1. Al(CH3)2Br/Mo(111) adsorption system: rev-vdW-DF2 smallest bond length between Al of the adsorbate and Mo of the surface 2.68 angstrom, smallest bond length between Br of the adsorbate and Mo of the surface 2.60 angstrom, smallest bond length between C of the adsorbate and Mo of the surface 2.27 angstrom, aluminum–bromine bond length in the adsorbate 2.62 angstrom, d_max(Al-C) within the adsorbate 2.20 angstrom